Computed values

crystal	symmetry	system	functional	remark	result
gas-phase reaction B2H6 → 2 BH3	-	-	PBE0-D3(BJ)	not checked against measurements	dissociation enthalpy at 298 K 191.4 kJ/mol; reaction entropy at 298 K and 1 bar 144 J/(mol K)
slab model of the monoclinic HfO2 (011) surface (P21/c, free-standing, 8 cation layers)	-	with 2 × (O replaced by 2 F) on each face per 37 Å² cell	r²SCAN+rVV10	not checked against measurements	surface stress along the cell's 5.09 Å edge (positive if tensile) -1.12 N/m; surface stress perpendicular to the cell's 5.09 Å edge (positive if tensile) 0.39 N/m; magnitude of the shear surface stress along the cell's 5.09 Å edge 0.84 N/m
hydroxylated hexagonal La2O3(0001), with 10.0 OH per nm²	-	inhibitor layer of (dimethylamino)trimethylsilane (bound by SiMe3(NMe2) + H* → SiC3H9* + C2H7N), 1.20 nm² cell	optB88-vdW//r²SCAN+rVV10	r2SCAN+rVV10 missed its lab check on layers' densities and losses; the slab has a lower form; this layer may not form	saturation coverage (until sites run out or further molecules gain over 0.5 eV less than the first) 2.5 molecules per nm²
SiO2/relaxed Si0.75Ge0.25(001)	-	Ge atom (bonded to 3 Si at 2.42 to 2.43 Å and 1 Ge at 2.47 Å; 2.3 Å into the Si0.75Ge0.25 from the interface) in a stack	hybrid DFT (HSE06)	one small model of the interface; the alloy is an ordered stand-in	intrinsic-atomic-orbital (IAO) charge of Ge (ground state) -0.13 e
free-standing 1T-SnS2 monolayer with Pb at the Sn site	-	-	hybrid DFT (HSE06)	such sites, shapes and spins missed their lab check	net spin moment (charge -2) 0.0 μB; distance from the Pb atom to its nearest neighbour, S (charge -2) 2.86 Å; Bader charge of the Pb atom (charge -2) 1.08 e
O-site N in amorphous In-Zn mixed oxide ([In]:[Zn] = 1:3)	-	charge 0, with N bonded to Zn at 1.99 Å, In at 2.13 Å, In at 2.14 Å	DFT (r2SCAN)	a learned potential made the glass	Bader charge of that N -1.13 e
reaction Rh(acac)(CO)2* + O* → Rh(acac)(CO)* + CO2* on Rh(111)	-	acac: acetylacetonate	harmonic transition-state theory on rev-vdW-DF2	this method missed its lab check on barriers; the saddle is only one stage's, and another may be higher; DFT didn't follow the whole path	log10 of the forward rate constant in s⁻¹ (200 °C, per site at unit coverages) 0.0; log10 of the forward rate constant in s⁻¹ (300 °C, per site at unit coverages) 2.3; log10 of the forward rate constant in s⁻¹ (400 °C, per site at unit coverages) 3.9; log10 of the backward rate constant in s⁻¹ (300 °C, per site at unit coverages) 7.4
B-doped tetragonal (P42/nmc) HfO2 with B on 6.25% of cation sites and compensating vacancies on 1.56% of O sites	-	stress-free, one quasi-random Hf30B2O63 cell	DFT (r2SCAN)	not checked against measurements; the tetragonal cell is distorted, and is tetragonal only on average	mean optical permittivity 4.57
a-Si3N4 with 4.3 NH2 sites and 4.3 NH sites per nm² of surface	-	Zr atom (bonded to 3 N and 5 C, and to N of the surface) of intact adsorbed ZrCp(NMe2)3, coverage 0.86 per nm²	HSE06 ΔSCF on r²SCAN+rVV10 geometries	not checked against measurements; one small patch, and a learned potential made the glass; the surface is metastable, as it has a lower form; partly dissociated, with a bond stretched by over 18%; a bond of the surface opens; less sure for a transition metal in a compound	core-level Zr 3d5/2 binding-energy shift (relative to Zr bonded to 3 N and 5 C in gaseous ZrCp(NMe2)3) 0.10 eV
non-crystalline In–Ga–Zn oxide with [In]:[Ga]:[Zn] = 1:3:6	-	O atom (bonded to 1 Ga and 2 Zn; to 1 Ga and 3 Zn without the defect; 2.38 Å from the defect) at an O vacancy (charge 0; the missing O was bonded to 2 Ga and 2 Zn; nearest metals Ga at 1.4 Å, Ga at 1.6 Å, Zn at 2.1 Å, Zn at 2.5 Å and Zn at 3.3 Å)	DFT (r2SCAN)	such values missed their lab check; a learned potential made the glass	quadrupole coupling C_Q of ¹⁷O -1.99 MHz; field-gradient asymmetry η 0.81
glassy AlOF	-	reaction Al* + 3 F* + H(Me2amd)(g) → Al vacancy + AlF2(Me2amd)(g) + HF(g) (Me2amd = N,N'-dimethylacetamidinate) at a top Al atom (originally bonded to 4 F and 2 O), in a rebuilt form of the surface, 1.39 nm² cell	ωB97M-V//r²SCAN+rVV10	r2SCAN+rVV10 missed its lab check on which materials etch; one site of one small amorphous model	overall reaction energy per atom removed 5.00 eV
clean (100)-oriented TiN surface	-	bis(ethylcyclopentadienyl)ruthenium adsorbed on a full inhibitor layer of N,N-dimethylaniline (bound by PhNMe2 → C8H10N* + ½ H2; 2.2 per nm²), less one molecule per cell,, 1.78 nm² cell	rev-vdW-DF2//r²SCAN+rVV10	not checked against measurements; its electronic state is in doubt	molecular adsorption energy (negative if bound) -1.20 eV
Σ83 (735)[11-2] symmetric tilt grain boundary in diamond-cubic Si	-	-	hybrid DFT (HSE06)	not checked against measurements; the cut leaves faces that lie above the crystal's plain ones	work of separation 2.58 J/m²
Ga-Zn-O in the amorphous phase (Ga:Zn at. ratio 1:1)	-	O atom (bonded to 2 Ga and 1 Zn; 3.96 Å from the defect) at an O vacancy (charge 0; the missing O was bonded to 3 Ga; nearest metals Ga at 1.5 Å, Ga at 1.7 Å, Ga at 2.7 Å, Zn at 3.1 Å and Zn at 3.2 Å)	DFT (r2SCAN)	such values missed their lab check; a learned potential made the glass	quadrupole coupling C_Q of ¹⁷O 4.86 MHz; field-gradient asymmetry η 0.83
the gas-phase reaction V(NtBu)(OMe)3 → V(NtBu)(OMe)2 + OMe	-	-	a collision-limit estimate on ωB97M-V//PBE0-D3(BJ)	not checked against measurements; unsure, as CCSD(T) disagrees	log10 of an upper bound on the high-pressure rate constant in s⁻¹ (200 °C) -16.8; log10 of an upper bound on the high-pressure rate constant in s⁻¹ (300 °C) -10.5; log10 of an upper bound on the high-pressure rate constant in s⁻¹ (400 °C) -6.0
aqueous Ge-H bond oxidation with AcOOH as the oxidant in the Ge(SiH3)2F-H cluster used to model SiGe	-	3 further explicit waters, etchant at 1 mol/L, multistep oxidation	r²SCAN-D4/SMD//B3LYP-D4	this method missed its lab check; no saddle was found, so a constrained structure stands in for it	Gibbs energy of the first transition state relative to the separated reactants (Ge-O forms, 25 °C) 27.9 kJ/mol
gaseous W(iPr)F5	-	name: pentafluoro(isopropyl)tungsten	B2GP-PLYP-D3(BJ)//ωB97X-D3(BJ)	not checked against measurements	vertical ionization energy 10.61 eV; vertical electron affinity 2.04 eV; adiabatic electron affinity 2.68 eV; anion vertical detachment energy 3.21 eV
α-quartz SiO2	P3221	B on Si's site next to a vacancy of O, in its lowest form at each charge	hybrid DFT (HSE06)	the supercell may bias an open shell's anisotropy; not checked against measurements	slope of the formation energy with tensile biaxial strain in the (001) plane (charge 0) 38 meV/%; slope of the formation energy with tensile strain under uniaxial stress along [100] (charge 0, minimum over orientations) 5 meV/%; slope of the formation energy with tensile strain under uniaxial stress along [100] (charge 0, maximum over orientations) 38 meV/%
an isolated pair of neutral He and Be atoms	-	lowest electronic state found, head-on collision, by centre-of-mass energy	scalar-relativistic ωB97M-V	not checked against measurements	distance of closest approach (at 1 eV) 1.687 Å; distance of closest approach (at 3 eV) 1.147 Å; distance of closest approach (at 10 eV) 0.791 Å; distance of closest approach (at 30 eV) 0.564 Å; distance of closest approach (at 100 eV) 0.3455 Å; distance of closest approach (at 300 eV) 0.1825 Å
clean (110) surface of tungsten	-	reaction HfCp(NMe2)3 → Hf(C5H5)(NMe2)2* + NMe2* (HfCp(NMe2)3 = (cyclopentadienyl)tris(dimethylamido)hafnium), 1.13 nm² cell	RPBE//r²SCAN+rVV10	r2SCAN+rVV10 missed its lab check on barriers; crowded by its periodic images	transition-state energy (relative to the separated reactants) 1.01 eV
bare C54-TiSi2(001) slab	-	reaction [C2H3O2]* + Ru(tmm)(CO)3 → [C2H3O2]Ru(tmm)(CO)2* + CO (Ru(tmm)(CO)3 = tricarbonyl(trimethylenemethane)ruthenium) at a full inhibitor layer of acetic acid (bound by AcOH → C2H3O2* + H*; 3.2 per nm²), 1.57 nm² cell, gas at 10 Pa	transition-state theory on rev-vdW-DF2//r²SCAN+rVV10	not checked against measurements; the slab has a lower form; with estimated vibrations	Arrhenius activation energy of the reaction from the adsorbed state (250 °C) 1.78 eV; log10 of the rate constant of the reaction from the adsorbed state in s⁻¹ (250 °C) -4.0; log10 of the reverse rate constant in s⁻¹ (250 °C) -2.1; Arrhenius activation energy of desorption of the gaseous product (250 °C) 1.00 eV; log10 of the rate constant of desorption of the gaseous product in s⁻¹ (250 °C) 6.0; log10 of the reaction probability per collision (250 °C) -18.6
polar orthorhombic HfO2 (space group 29) with cation-site Al at 6.25% and compensating O vacancies on 1.56% of the O sublattice	-	(001) film at +2% biaxial strain, one quasi-random Hf30Al2O63 cell	r²SCAN+rVV10	not checked against measurements	mean static permittivity (at fixed strain) 24.5; static permittivity normal to the film (at fixed strain) 26.0; mean optical permittivity 4.61; static permittivity along the long axis a (at fixed strain) 19.7; static permittivity along b (at fixed strain) 27.7; static permittivity along the polar axis c (at fixed strain) 26.0
GaAl7N8	Cm	Cr on Ga's site, an ordered alloy	DFT (r2SCAN)	-	distance from the Cr atom to its nearest neighbour, N (charge +3) 1.76 Å; displacement of the Cr atom from the lattice site (charge +3) 0.02 Å; distance from the Cr atom to its nearest neighbour, N (charge +2) 1.81 Å; displacement of the Cr atom from the lattice site (charge +2) 0.03 Å; distance from the Cr atom to its nearest neighbour, N (charge +1) 1.87 Å; displacement of the Cr atom from the lattice site (charge +1) 0.03 Å
•Si≡Si_3 centre near the interface of Si(001)/SiO2/ZrO2	-	0.7 Å into the Si from interface 4, the lower (001) face of Si against SiO2, Fermi level at the VBM of Si, against H2 molecules	DFT (r2SCAN)	one site in one model; a lower electronic state wasn't relaxed; not checked against measurements	formation energy from the H-passivated site (charge +1) 1.19 eV
hcp Ru	P63/mmc	Mo migration by the vacancy mechanism, path: the lowest for long-range travel, on Ru's site, paired with a vacancy of Ru	DFT-PBEsol	a rival form or path lies close; this method missed its lab check	migration volume (positive if pressure raises the barrier) 2.8 Å³; slope of the migration barrier with tensile biaxial strain in the (001) plane -72 meV/%; slope of the migration barrier with tensile strain under uniaxial stress along [100] (minimum over orientations) -62 meV/%; slope of the migration barrier with tensile strain under uniaxial stress along [100] (maximum over orientations) 34 meV/%
isolated Si⁰–Ca⁰ atom pair	-	lowest electronic state found, relative to the separate atoms	scalar-relativistic LDA	not checked against measurements	interaction energy (0.45 Å apart) 889.5 eV; interaction energy (0.5 Å apart) 660.9 eV; interaction energy (0.6 Å apart) 394.0 eV; interaction energy (0.7 Å apart) 256.0 eV; interaction energy (0.8 Å apart) 175.9 eV; interaction energy (0.9 Å apart) 119.0 eV
GeHBr2 + Br⁺ + 2e⁻ channel in the electron ionization of gas-phase GeHBr3	-	-	PBE0-D3(BJ)//ωB97X-D3(BJ)	not checked against measurements	thermochemical threshold energy at 0 K 15.00 eV
isolated Be⁰–Sn⁰ atom pair	-	lowest electronic state found, head-on collision, by centre-of-mass energy	scalar-relativistic CCSD(T)	not checked against measurements	distance of closest approach (at 1000 eV) 0.3686 Å; distance of closest approach (at 3000 eV) 0.230 Å
tantalum	Im-3m	Rh on Ta's site at the top of the slip by 1/2[1-11] on (110)	PBEsol on r²SCAN geometries	not checked against measurements	segregation energy (on the site nearest the fault plane, negative if bound) 0.202 eV; segregation energy (on the lowest site near the fault, negative if bound) 0.024 eV
dissociative electron capture by gaseous WH2F2 to give WH2F + F⁻	-	-	CCSD(T)//ωB97X-D3(BJ)	not checked against measurements; a ground state's spin is unsure	thermochemical threshold energy at 0 K 2.43 eV
the gas-phase dissociative electron attachment e⁻ + CrCp → Cr⁻ + Cp	-	-	CCSD(T)//ωB97X-D3(BJ)	not checked against measurements	thermochemical threshold energy at 0 K 2.00 eV
polar orthorhombic ZrO2 (space group 29) with cation-site Sr at 3.12% and compensating O vacancies on 1.56% of the O sublattice	-	(111) film at 0% biaxial strain, one quasi-random Zr31SrO63 cell, uniform polarization reversal with oxygen crossing the cation planes, through Pbcm	DFT (r2SCAN)	not checked against measurements	switching barrier 140.1 meV per formula unit; energy of the reversed state relative to the start, with the dopants left in place -0.1 meV per formula unit; spontaneous polarization (half the charge switched along c) 65.9 μC/cm²